Simulation summary

## MgHgO2 (space group R-3m), -1.2% uniaxial strain along [0001]
rev-vdW-DF2 results
volume: 13.5 Å³/atom

## Ta₂VFeCo₂ (space group No. 12)
HSE06 results
volume: 12.8 Å³/atom